[r²SCAN+rVV10] AgSn2TeS3 (space group R-3m), (0001) slab, outermost layer half a layer of Sn, subsurface Te: surface energy = 0.22 J/m2
[DFT-r2SCAN] Mn3Al2B2 (space group Cmmm), (010) surface, ending in Al over Mn: work function = 3.85 eV
[DFT-r2SCAN] La2Ti2SiO9 (space group C2/m), (100) slab, outermost layer O, subsurface La: outer atoms move out from slab middle (O) = -0.16 Å
[r²SCAN+rVV10] antifluorite Rb2S (space group Fm-3m), (331) surface, ending in Rb over S, from the bulk band edges: ionization energy = 3.48 eV
[DFT-r2SCAN] Ba5Cr5O14 (space group P-3m1): energy of formation = -2.71 eV/atom
[r²SCAN+rVV10] AgBi6S9 (space group C2/m): nearest neighbours (Ag–S) = 2.50 Å, nearest neighbours (Bi–S) = 2.60 Å
[DFT-HSE06] beta-Si3N4, Ti substituting for Si: net spin moment (charge 0) = 0 μB, net spin moment (charge -1) = 1 μB, net spin moment (charge -2) = 2 μB
[r²SCAN+rVV10] CH3CoNa3O7P2 (space group P21/m), (001) slab, outermost layer 2 Na, subsurface O: surface energy = 0.69 J/m2
[DFT-r2SCAN] YTa3N6 (space group P21/m): energy of formation = -1.38 eV/atom
[DFT-HSE06] LaY0.875In0.125O3 (space group Pnma), random mixed crystal: theoretical band gap = 5.95 eV
[DFT-HSE06] InGa3O6 (space group Cm), N substituting for O, Wyckoff position 2a (0.31, 0, 0.41) (remark: The perfect crystal gains by a distortion that a defect or a carrier set off in another calculation, so it is probably unstable at 0 K, and these numbers are for the undistorted form): transition level above valence band (0/-1) = 1.01 eV, transition level below conduction band (0/-1) = 2.34 eV
[DFT-r2SCAN] GeNb3S6 (space group P63/mcm), neutral Ge monovacancy, in the germanium-rich limit: unrelaxed formation energy = 0.44 eV, change of net moment = 0.0 μB
[DFT-HSE06] α-quartz SiO2 (space group P3221), Mg on Si's site next to interstitial H (remark: the host may rearrange around Mg_Si–H_i(+2); the host may rearrange around Mg_Si(+1); a lower state of Mg_Si(+1) may be missing): binding energy (positive if they attract) (Mg_Si(+1) + H_i(+1) → Mg_Si–H_i(+2)) = 1.07 eV
[DFT-r2SCAN] beta-Ga2O3, Mg substituting for Ga next to S substituting for O: binding energy (positive if they attract) (Mg_Ga(-1) + S_O(+2) → Mg_Ga–S_O(+1)) = 0.87 eV, binding energy (positive if they attract) (Mg_Ga(-1) + S_O(0) → Mg_Ga–S_O(-1)) = -0.09 eV
[DFT-r2SCAN] YRuSi (space group Pnma), (001) slab, outermost layer Y, subsurface Si: tensile surface stress averaged over directions = 2.8 N/m
[DFT-r2SCAN] ZnSO4 (space group Pnma), (100) slab, outermost layer half a layer of Zn, subsurface 3 O: tensile surface stress averaged over directions = -1.4 N/m